First-principles data

A Ca atom occupying an Al lattice site next to a Hf atom occupying an Al lattice site (CaAl–HfAl) in α-aluminium oxide (R-3c) (charge +1, spin 1/2, about C1 symmetry, nucleus: Al with 6 O at 1.84 to 1.97 Å, 1.87 Å from the atom with the most spin) was studied in r2SCAN on HSE06 geometries (remark: the isotropic part lacks core polarization), where its ²⁷Al isotropic hyperfine coupling constant equals -11.1 MHz and its axial part b of the aluminum-27 hyperfine interaction (A∥ = A_iso + 2b) equals 0.65 MHz. A Be atom occupying an Al lattice site next to a Ge atom occupying an Al lattice site (BeAl–GeAl) in wurtzite aluminium nitride (charge +1, spin 1/2, about C1 symmetry, nucleus: Al with 4 N at 1.86 to 1.90 Å, 1.88 Å from the atom with the most spin) was studied in PBEsol on HSE06 geometries (remark: the isotropic part lacks core polarization), where its ²⁷Al isotropic hyperfine coupling constant equals -21.9 MHz and its axial part b of the aluminum-27 hyperfine interaction (A∥ = A_iso + 2b) equals 0.88 MHz.